H$_{8}$Si$_{7}$O$_{3}$F$_{6}$ [#1] (start: r²SCAN) was studied in G₀W₀@r²SCAN, where its least direct gap by G0W0 from r2SCAN equals 5.50 eV and its excess of the least direct gap over the band gap by G0W0 from r2SCAN equals 0.12 eV.